Calculations on the (010) surface of Ag2GeS3 (Cc) (ending in Ag over S, from the bulk band edges) with r²SCAN yield an ionization potential of 5.71 eV. Calculations on the (110) facet of HgWO4 (C2/c, monoclinic) (half a layer of Hg termination above O, from the bulk band edges) with HSE06 yield an ionization potential of 7.96 eV.